Crystal & System & Method & Remark & Final-state energy relative to the isolated neutral site and gas-phase H$_{2}$O [eV] \\
\hline
V_O near the a-La$_{2}$O$_{3}$/a-SiO$_{2}$ interface & 1.2 Å into the amorphous SiO2 from interface 1, total charge 0, reaction: Si-Si + H2O → Si-OH + H-Si & RPBE & one path at one site in one model; not checked against measurements & -0.72 \\